regular Si-Ge bond near the interface of SiO2 on Ge(001), 0.2 Å into the amorphous SiO2 from interface 2, total charge 0, reaction: Si-Ge + H2O → Si-OH + H-Ge
functional: r2SCAN+rVV10
remark: one path at one site in one model; not checked against measurements
EIS − E(site⁰) − E(H2O, gas): -0.42 eV
saddle-point energy relative to the neutral site and H2O at infinite separation: 0.53 eV
energy of the final state with respect to the neutral site plus free H2O: -0.47 eV

an O vacancy near the interface of HfO2/SiO2 on Si0.5Ge0.5(001) strained to Si, 0.3 Å into the Si0.5Ge0.5 from interface 1, the upper (001) face of Si0.5Ge0.5 against SiO2, total charge 0, reaction: Si-Si + H2O → Si-OH + H-Si
functional: HSE06
remark: one path at one site in one model; the molecule starts bonded to another atom; not checked against measurements
EIS − E(site⁰) − E(H2O, gas): -1.45 eV